Calculated properties

Task: estimate the r2SCAN meta-GGA result for ordered Ga1.5Al0.5O3 (P-1).
Answer: r2SCAN-calculated ε_inf 3.55

Task: estimate the r²SCAN+rVV10 result for Hg2Mo2TeO9 (P21/c).
Answer: mass density 7.01 g/cm3, energy above the lowest-energy combination of other phases 4 meV per atom and energy of cohesion 4.52 eV per atom

Task: estimate the r2SCAN meta-GGA result for the Li interstitial in Ti2SiC MAX phase.
Answer: binding energy of a single interstitial Li atom -1.21 eV, intercalation voltage for one added Li atom -1.21 V, partial atomic volume of a single added Li atom 10.3 Å^3 and change in the cell's net magnetic moment due to a single lithium interstitial 0.00 Bohr magnetons

Q: What does r2SCAN meta-GGA give for a (013)-oriented GdAl4 surface (Imma)?
A: The vacuum work function is 3.96 eV.

Task: estimate the r²SCAN+rVV10 result for SrGeTeO6 (P312).
Answer: formation energy from the elements -2.05 eV per atom

Q: What does r²SCAN+U give for a neutral missing Mo atom in Y2MoO5 (Pnma)?
A: The vacancy-induced change in total magnetic moment is -6 Bohr magnetons.

Task: estimate the DFT (PBEsol) result for a (10-11)-oriented MnBe2Si surface (R3m).
Answer: surface energy per unit area 1.75 J m-2

Q: What does HSE06 hybrid DFT give for Zn2SnGeN4 (Pmn21)?
A: The formation energy from the elements is -0.11 eV per atom.